| Compound | Case | Method | Remark | Isotropic ⁷Li hyperfine coupling a [MHz] | Axial ⁷Li hyperfine coupling b (A∥ = a + 2b) [MHz] | Quadrupole coupling eQVzz/h of ⁷Li [MHz] | Net spin on the atom (in its Voronoi cell) [electrons] |
|---|---|---|---|---|---|---|---|
| cubic diamond (carbon) | substitutional Li, charge -1, spin 1, about Cs symmetry, nucleus: Li with 6 C at 1.68 to 2.45 Å, part of the defect, 1.81 Å from the atom with the most spin | DD-PBE0 on HSE06 geometries | - | 1.18 | -3.04 | 0.63 | 0.193 |
| wurtzite aluminium nitride | Li–Li defect pair (Li_{Al}–Li_{Al}), charge -1, spin 1/2, about C1 symmetry, nucleus: Li with 3 N at 1.93 to 1.96 Å, part of the defect, 3.1 Å from the atom with the most spin | DD-PBE0 on HSE06 geometries | the ground state is unsure | -0.53 | 0.74 | -0.46 | 0.004 |